First-principles data

Q: What does HSE give for F_i in a-InGaZnO4 (quench rate 3 K/ps) (at a site where it rests at charge -1 as a fluoride ion, with F bonded to Ga at 1.93 Å, Zn at 2.12 Å, Zn at 2.23 Å, Fermi level at the conduction band minimum, against ½F2) (remark: a learned potential made the glass; not checked against measurements; one site in one model)?
A: The E^f (q = -1) is -2.83 eV.

Task: estimate the CCSD(T)//PBE0-D3(BJ) result for the gas-phase reaction BCl2(NMe2) → BHCl2 + MeN=CH2 (remark: not checked against measurements).
Answer: single-step enthalpy barrier at 298 K 274.7 kJ mol⁻¹

Task: estimate the a collision-limit estimate on PBE0-D3(BJ) result for the gas-phase reaction SnMe3(CF3) → SnMe3 + CF3 (remark: not checked against measurements).
Answer: upper bound on log10(k∞/s⁻¹) at 200 °C -11.7, upper bound on log10(k∞/s⁻¹) at 300 °C -6.3 and upper bound on log10(k∞/s⁻¹) at 400 °C -2.5

Q: What does ωB97M-V//r2SCAN+rVV10 give for the etch step *Hf + *NH2 + HF(g) → *Hf-F + NH3(g) (HF turning NH2 into NH3) on aminated m-HfO2(001) with 3.8 bridging NH2 and 3.8 bridging OH per nm² (1.06 nm² cell) (remark: not checked against measurements; the surface is metastable, as it has a lower form)?
A: The adsorption energy E_ads prior to reaction, with negative values for exothermic adsorption is -0.37 eV, the energy of reaction between the separated reactants and the separated products is -0.22 eV, the energy of the separated products relative to the separated reactants, at the most favourable site found is -1.06 eV and the energy change from the separated reactants to the products as adsorbed, desorption not included is -1.48 eV.